Cu1 In1 Pd2 (P4/mmm), Co-for-Cu substitution, sublattice concentration 1/8 by PBEsol (remark: doubtful) -> N(E) within ~0.4 eV of E_F 0.368 states/eV per atom, spin polarisation of the electronic states near the Fermi level -32.02 %
Ge4 Hf2 Ta3 (P2₁/c), neutral antisite Ge on the Ta sublattice (14-fold site), 36 atoms per supercell by HSEsol -> N(E) within ~0.4 eV of E_F 0.279 states/eV per atom
ordered Ga₀.₅Al₀.₅P₀.₇₅As₀.₂₅ (Pm), neutral As-site vacancy, 32 atoms per supercell by r2SCAN+D4 -> total magnetization of the cell 1 μ_B, largest local spin magnetic moment μ_spin 0.168 μ_B
Hf3ZrW4Ag4 (I4mm) by r2SCAN -> V/N 18.0 Å³ per atom
Ba2 Cl1 In1 O3(100) (P4/nmm), 4.2 Å thick layer by r2SCAN -> mean nearest-neighbour (NN) spacing 2.386 Å, distance between the top and bottom atomic planes of the slab 2.963 Å, closest atom–atom distance 2.084 Å
CeSi2 (I41/amd), (110) surface, 10.0 Å film by optB86b-vdW -> vacuum work function 3.81 eV
V2W7 (P-3m1) by SCAN -> N(E) within ~0.4 eV of E_F 0.418 states/eV per atom
stannite-type Cu₂ZnGeSe₄, Al-for-Cu substitution, sublattice concentration 1/10 by PBEsol -> substitutional energy -0.12 eV
Na1 Rh1 Se2 (R3m), Cl-for-Se substitution (site 1 of 2), 7.14% Cl-doped by PBEsol -> theoretical width of the largest electronic gap close to E_F 0.403 eV, theoretical HOMO-LUMO energy gap ΔE_HL 0.000 eV
Cd2 Hg1 Se2 Te1 (Cm), neutral Te-site vacancy, 36-atom supercell, referenced to the pure elements by MS-B86bl (remark: doubtful: it includes the strain energy of another functional's geometry) -> E_form 1.50 eV
Ni3 Pt1(100) (I4/mmm), 9.0 Å thick layer by optB88-vdW (remark: doubtful: it includes the strain energy of another functional's geometry) -> surface formation energy 2.46 J/m²
Bi1 In9 Sn2 (P4/mmm), neutral C in an interstitial position, 24-atom supercell, referenced to the pure elements by LDA (remark: doubtful: it includes the strain energy of another functional's geometry) -> E_form 3.08 eV